| crystal | case | functional | remark | result |
|---|---|---|---|---|
| clean rutile SnO2 (110) surface | ordered monolayer of the carboxylic acid C3H6O2 (R-COOH → RCOO* + H*, R = ethyl, H* on a surface anion), 3.11 molecules per nm², 2 per cell | optB88-vdW on rev-vdW-DF2 geometries | this kind of calculation missed its lab check; sensitive to the slab's thickness; such changes were mostly too negative | Φ_coated − Φ_uncoated (step in E_vac at zero band bending) -1.95 eV |
| Rh(111) (clean surface) | ordered monolayer of the phosphonic acid C18H39O3P (R-PO(OH)2 → RPO3* + H2, R = octadecyl), 3.22 molecules per nm², 1 per cell | r²SCAN+rVV10 on rev-vdW-DF2 geometries | this kind of calculation missed its lab check; such changes were mostly too negative | work function change upon coating -0.66 eV |
| clean α-Al2O3(0001) surface | ordered monolayer of the phosphonic acid C7H9O3P (R-PO(OH)2 → RPO3H* + H*, R = benzyl, H* on a surface anion), 2.56 molecules per nm², 1 per cell | rev-vdW-DF2 | this kind of calculation missed its lab check; such changes were mostly too negative; protons moved, so the layer isn't quite the equation's product; includes a rearrangement of the surface | Φ_coated − Φ_uncoated (step in E_vac at zero band bending) -0.18 eV |
| clean rutile GeO2 (110) surface | ordered monolayer of the phosphonic acid C10H6F17O3P (R-PO(OH)2 → RPO3H* + H*, R = 1H,1H,2H,2H-perfluorodecyl, H* on a surface anion), 2.24 molecules per nm², 2 per cell | BEEF-vdW on rev-vdW-DF2 geometries | this kind of calculation missed its lab check; sensitive to the slab's thickness; such changes were mostly too negative; protons moved, so the layer isn't quite the equation's product | Φ_coated − Φ_uncoated (step in E_vac at zero band bending) -0.80 eV |
| bare β-Ga2O3(010) | ordered monolayer of the carboxylic acid C7H6O2 (R-COOH → RCOO* + H*, R = phenyl, H* on a surface anion), 4.37 molecules per nm², 3 per cell | r²SCAN+rVV10 on rev-vdW-DF2 geometries | this kind of calculation missed its lab check; such changes were mostly too negative | Φ_coated − Φ_uncoated (step in E_vac at zero band bending) -2.16 eV |
| clean monoclinic ZrO2(001) | ordered monolayer of the alcohol C12H26O (R-OH → RO* + H*, R = dodecyl, H* on a surface anion), 3.73 molecules per nm², 1 per cell | optB88-vdW on rev-vdW-DF2 geometries | this kind of calculation missed its lab check; such changes were mostly too negative; the surface may rebuild to a lower form | Φ_coated − Φ_uncoated (step in E_vac at zero band bending) -1.17 eV |
| Al(111) (clean surface) | ordered monolayer of the phosphonic acid C6H2F5O3P (R-PO(OH)2 → RPO3H* + ½ H2, R = pentafluorophenyl), 4.15 molecules per nm², 2 per cell | rev-vdW-DF2 | this kind of calculation missed its lab check; such changes were mostly too negative; a thicker slab binds a little more weakly | work function change upon coating -0.24 eV |
| bare wurtzite ZnO(10-10) | ordered monolayer of the thiol C11H25NS (R-SH → RS* + H*, R = 11-aminoundecyl, H* on a surface anion), 2.98 molecules per nm², 1 per cell | optB88-vdW on rev-vdW-DF2 geometries | this kind of calculation missed its lab check; such changes were mostly too negative | Φ_coated − Φ_uncoated (step in E_vac at zero band bending) -0.90 eV |